DFT results

## Sr2CuO2(CO3) (space group I-42m)
r²SCAN results
average volume per atom: 12.7 Å³ per atom

## Hf3PdAl3Ge2 (space group P-62m)
r²SCAN results
average volume per atom: 17.1 Å³ per atom

## PaSnI6 (space group C2/m)
r2SCAN+rVV10 results
average volume per atom: 43.9 Å³ per atom

## ScZr2PdCu2Al3 (space group Amm2)
r²SCAN results
average volume per atom: 16.9 Å³ per atom